First-principles data

Formula; Space group; System; Functional; Remark; Result
Al6CoCu3Ni2; Cmmm; Fe-for-Ni substitution, on 1 of 4 sublattice sites; DFT (PBEsol); doubtful; "net spin moment of the cell 1.176 μB; largest spin moment on one atom 0.840 μB"
ilmenite-type GeO3Zn; -; Co-for-Zn substitution, on 1 of 8 sublattice sites; DFT (LDA); -; "net spin moment of the cell 3 μB; largest spin moment on one atom 2.517 μB"
BaCrS2; P4/nmm; Al-for-Cr substitution, on 1 of 8 sublattice sites; r2SCAN+rVV10; doubtful: the moment doesn't fit the electron count, so bands are partly filled on this k-mesh; "net spin moment of the cell 3.667 μB; largest spin moment on one atom 3.495 μB"
orthorhombic MgN2Si; -; vanadium-for-Si substitution, on 1 of 8 sublattice sites; DFT (PBEsol); -; "net spin moment of the cell 1 μB; largest spin moment on one atom 0.754 μB"
Mg2GaSbN4; Pmn21; Co substituting for Ga, 1 in 4; PBEsol+SOC; -; "net spin moment of the cell 3.993 μB; largest spin moment on one atom 2.595 μB; largest orbital moment on one atom, in size 0.109 μB"
F5MnSc; C2/c; neutral vacancy on the F sublattice (site 1 of 3), supercell of 28 atoms; DFT (r2SCAN); -; "net spin moment of the cell 19 μB; largest spin moment on one atom 4.344 μB"
CrLaOSe2; C2/m; Pt-for-Cr substitution (12-fold site), on 1 of 6 sublattice sites; hybrid DFT (HSE06); -; "net spin moment of the cell 14.8 μB; largest spin moment on one atom 3.143 μB"
As4Ga7P3; Imm2; neutral vacancy on the As sublattice (site 1 of 4), supercell of 28 atoms; r2SCAN+D4; doubtful; "net spin moment of the cell 0.488 μB; largest spin moment on one atom 0.056 μB"
CdO8Sn2Zn3; R-3m; neutral vacancy on the Sn sublattice, supercell of 28 atoms; HSE03; -; "net spin moment of the cell 4 μB; largest spin moment on one atom 0.829 μB"
ZrPtSe2Te2; P-3m1; Cr substituting for Pt, 1 in 4; HSE03; -; "net spin moment of the cell 2.438 μB; largest spin moment on one atom 3.236 μB"
Ag2I4Zn; Pmn21; Ga-for-Zn substitution, on 1 of 4 sublattice sites; TASK; -; "net spin moment of the cell 1 μB; largest spin moment on one atom 0.295 μB"
CaO5V2; Pmmn; Nb-for-vanadium substitution, 12.5% Nb doping; DFT (r2SCAN); not the ground state; "net spin moment of the cell 8 μB; largest spin moment on one atom 0.923 μB"